Calculated properties

CrZr₄NbN₆ in P3̄m1 (using the CrTi₄NbN₆ cell parameters) was studied in optB86b-vdW, where its computed band gap equals 0.00 eV.
Within GW (G0W0 from PBEsol), CuPt-type In₀.₅Al₀.₅P is found to have a computed band gap of 1.96 eV. In experiments on In0.5Al0.5P (alloy, F-43m), the smallest direct gap is 2.61 eV (film, 6e+17 carriers per cm³, p-type cladding layer in laser structure, photoreflectance).
Within PBE, HfSiO4 in F222 is found to have a computed band gap of 4.81 eV. Measurements on HfSiO4 (amorphous) find a band gap of 6.0 eV.
K2AgBr3 in P-3m1 (on the lattice of K2AgCl3) was studied in PBEsol, where its computed band gap equals 2.64 eV.